According to r²SCAN, Fe₂YLaCGe₂ (Cm, no. 8) (under uniaxial strain of +0.5% in the [100] direction) has a volume of 17.2 Å3/atom.